According to r2SCAN meta-GGA, AuGePd7 (Imm2, #44) has a lowest plasma frequency of any direction of 4.74 eV, a highest plasma frequency of any direction of 5.04 eV, a plasma frequency along a of 5.04 eV, a plasma frequency along b of 4.75 eV, a plasma frequency along c of 4.74 eV and a root-mean-square Fermi velocity of 3.82 10⁵ m/s. According to HSE06+D3, Be2Ca2MgP2S2 (P-3m1, #164) has a net magnetic moment of 0.00 μB per atom. At the PBEsol+U level, chromium niobate (CrNbO4) (P2/c, #13) (remark: without LO-TO splitting) shows a highest zone-center phonon frequency of 785 cm⁻¹. At the r2SCAN meta-GGA level, Al3B8V (P6/mmm, #191) shows a volume of 8.3 Å³ per atom. At the r2SCAN+U level, a (110) slab of NiO4Zn2 (P4_122, #91) (nonmagnetic calculation) shows a surface energy of 1.46 J/m². According to r2SCAN meta-GGA, F6FeLiTl2 (Fm-3m, #225) has a formation energy of -2.50 eV per atom. According to r2SCAN with the gap of HSE06, with independent particles, Hf9O32Sn5Ti2 (P2, #3) has a highest principal long-wave refractive index of 2.06 and an energy of the single oscillator that stands for its dispersion of 9.8 eV. At the the bands' velocities (r2SCAN, with PBEsol's spin-orbit correction) level, Pt9Sc2Ta (P4/mmm, #123) shows a plasma energy in r2SCAN, with any correction for spin-orbit coupling of 2.68 eV.